We ran r²SCAN on the (110) surface of Cs5HBr4 [I4/mmm] (10.7 Å film) and found that its theoretical band gap is 3.09 eV.